CuF3 (space group P6_322) (biaxially strained by -3% in the (10-10) plane) was studied in PET-MAD-S 1.6 (machine-learned potential), where its energy relative to the unstrained structure equals 8.813 meV per atom and its direction-averaged in-plane stress σ_ip (positive for tension) equals -4.443 GPa.

Within GGA-PBEsol, rhombohedral BaTiO3 (space group R3m) (+1.5% uniaxial strain along [11-20]) is found to have an energy relative to the unstrained structure of 1.328 meV per atom and a uniaxial stress σ (positive in tension) of 2.277 GPa.

Within MACE-MPA-0 (machine-learned potential), ordered Ta0.5Nb0.5W0.5Mo0.5 (space group I4/mmm) (biaxially strained by -1.5% in the (001) plane) is found to have an energy relative to the unstrained structure of 12.66 meV per atom and a direction-averaged in-plane stress σ_ip (positive for tension) of -8.148 GPa.

ordered AlP0.5Sb0.5 (space group R3m) (biaxially strained by -4.5% in the (10-10) plane) was studied in r²SCAN, where its energy relative to the unstrained structure equals 47.42 meV per atom and its direction-averaged in-plane stress σ_ip (positive for tension) equals -7.059 GPa.

half-Heusler TiPdGe (biaxially strained by +0.75% in the (110) plane) was studied in LDA, where its energy relative to the unstrained structure equals 1.280 meV per atom and its direction-averaged in-plane stress σ_ip (positive for tension) equals 1.929 GPa.

Within r2SCAN+D3(BJ), ZrSe3 (space group P2_1/m) (biaxially strained by -3% in the (001) plane) is found to have an energy relative to the unstrained structure of 18.67 meV per atom and a direction-averaged in-plane stress σ_ip (positive for tension) of -4.390 GPa.

Within PET-OMAD-S (machine-learned potential), SrAl2Te4 (space group P4/nbm) (-3% biaxial strain in (110), no Poisson relaxation) is found to have an energy relative to the unstrained structure of 13.74 meV per atom and a direction-averaged in-plane stress σ_ip (positive for tension) of -2.484 GPa.

Pb2CdSnSe4 (space group R3m) (+0.8% uniaxial strain along [0001]) was studied in r²SCAN, where its energy relative to the unstrained structure equals 0.270 meV per atom and its uniaxial stress σ (positive in tension) equals 0.413 GPa.

Within GGA-PBEsol, Mg3Zn4O7 (space group R3m) (+1% biaxial strain in the (0001) plane) is found to have an energy relative to the unstrained structure of 1.836 meV per atom and a direction-averaged in-plane stress σ_ip (positive for tension) of 2.473 GPa.

Ga2AlP2As (space group Cm) (uniaxial [100] strain of +0.8%) was studied in PET-OMAD-S (machine-learned potential), where its energy relative to the unstrained structure equals 0.450 meV per atom and its uniaxial stress σ (positive in tension) equals 0.872 GPa.

Within EDIP (force field), 2H-SiC (space group P63mc) (+1.5% shear strain between [1-100] and [0001]) is found to have an energy relative to the unstrained structure of 1.036 meV per atom and a shearing stress (τ) of 2.130 GPa.

Ba2HfSe4 (space group I4/mmm) (biaxially strained by +1% in the (001) plane) was studied in PET-OMAD-S+D3(BJ) (machine-learned potential), where its energy relative to the unstrained structure equals 2.277 meV per atom and its direction-averaged in-plane stress σ_ip (positive for tension) equals 1.213 GPa.

ordered Sr0.5Ca0.5Rh2Sn2 (space group Cmmm) (uniaxial [001] strain of -1.5%) was studied in PET-OMAD-S (machine-learned potential), where its energy relative to the unstrained structure equals 1.635 meV per atom and its uniaxial stress σ (positive in tension) equals -1.641 GPa.

In5GaAs3PSb2 (space group P1) (biaxially strained by +2.4% in the (010) plane) was studied in PET-MAD-S 1.6 (machine-learned potential), where its energy relative to the unstrained structure equals 7.497 meV per atom and its direction-averaged in-plane stress σ_ip (positive for tension) equals 1.677 GPa.

ordered Cs0.5Rb0.5Te (space group Pmc2_1) (+2% biaxial strain in (001), no Poisson relaxation) was studied in GGA-PBEsol, where its energy relative to the unstrained structure equals 2.895 meV per atom and its direction-averaged in-plane stress σ_ip (positive for tension) equals 0.533 GPa.

PbB2SnO6 (space group R-3) (uniaxial [0001] strain of +1%) was studied in PET-OMAD-S (machine-learned potential), where its energy relative to the unstrained structure equals 0.245 meV per atom and its uniaxial stress σ (positive in tension) equals 0.691 GPa.

Within SCAN+rVV10, Bi2Se3 (space group P2_1/m) (biaxially strained by -4.5% in the (100) plane) is found to have an energy relative to the unstrained structure of 29.63 meV per atom and a direction-averaged in-plane stress σ_ip (positive for tension) of -3.400 GPa.

Within MACE-MPA-0 (machine-learned potential), ordered SrAuAs0.75P0.25 (space group Imm2) (-1.5% biaxial strain in (001), no Poisson relaxation) is found to have an energy relative to the unstrained structure of 3.002 meV per atom and a direction-averaged in-plane stress σ_ip (positive for tension) of -1.244 GPa.

Within rigid-ion Morse (force field), MgCaO2 (space group R-3m) (-1.6% biaxial strain in the (0001) plane) is found to have an energy relative to the unstrained structure of 4.568 meV per atom and a direction-averaged in-plane stress σ_ip (positive for tension) of -4.041 GPa.

HfTiSi2S8 (space group I-4m2) (-2.25% uniaxial strain along [100]) was studied in rev-vdW-DF2, where its energy relative to the unstrained structure equals 4.777 meV per atom and its uniaxial stress σ (positive in tension) equals -3.409 GPa.

Bi2O2Se (space group I4/mmm) (biaxially strained by -3% in the (110) plane) was studied in r²SCAN, where its energy relative to the unstrained structure equals 20.58 meV per atom and its direction-averaged in-plane stress σ_ip (positive for tension) equals -6.042 GPa.

RbSc2Cl7 (space group Cmmm) (biaxially strained by -1.5% in the (001) plane) was studied in LDA, where its energy relative to the unstrained structure equals 4.301 meV per atom and its direction-averaged in-plane stress σ_ip (positive for tension) equals -1.938 GPa.

Within PET-OMAD-S (machine-learned potential), Ni2PtAg3Bi6 (space group R-3) (biaxially strained by +1% in the (0001) plane) is found to have an energy relative to the unstrained structure of 1.516 meV per atom and a direction-averaged in-plane stress σ_ip (positive for tension) of 1.092 GPa.

ordered Ga0.25Al0.75As0.5P0.25Sb0.25 (space group Pm) (biaxially strained by -0.5% in the (001) plane) was studied in r²SCAN, where its energy relative to the unstrained structure equals 0.598 meV per atom and its direction-averaged in-plane stress σ_ip (positive for tension) equals -0.813 GPa.